Calculated properties

Calculations on thermally activated ALD of CoSi2 on cobalt/silicon-terminated CoSi2(110) from the diazadiene complex [Co(iPr-dad)2], followed by SiH4 and finally H2 (doses: 10 Pa for 2 s then 100 Pa for 10 s then 100 Pa for 10 s, with 5 s purges, iPr-dad: 1,4-diisopropyl-1,4-diazabutadiene) with a mean-field microkinetic model on RPBE//rev-vdW-DF2 (worse than guessing on published processes) (remark: this model missed its lab check; the model has no sink for the precursor's carbon, so any that stays limits growth; no growth of CoSi2; that may be false, as this functional puts deposition too far uphill) yield a net growth per cycle (GPC) of Co at 200 °C of 0.00 atoms/nm², a net growth per cycle (GPC) of Si at 200 °C of 0.00 atoms/nm², a net growth per cycle (GPC) of Co at 300 °C of 0.00 atoms/nm², a net growth per cycle (GPC) of Si at 300 °C of 0.00 atoms/nm², a net growth per cycle (GPC) of Co at 400 °C of 0.00 atoms/nm² and a net growth per cycle (GPC) of Si at 400 °C of 0.00 atoms/nm².